HSE06@PBE run on Hf2ZrS6 (space group R-3), sheet, 2 layers finished: computed minimum direct band gap = 2.594 eV
PBE+D4 run on MgZn₂Te₃, (100) thin film, parent-cubic {110} orientation, with a thickness of about 11 Å finished: ionization potential (IP) = 5.3 eV
HSE06@PBE run on monoclinic In₄Ga₂TeSe₅ (space group Cm), nanosheet, 2-layer stack finished: conduction band minimum below the vacuum level = 4.3 eV
PBE+D3(BJ) run on orthorhombic AuAlSe₂ (space group Pmn2₁), nanosheet, 1-layer slab finished: formation energy from the elements = -0.2 eV per atom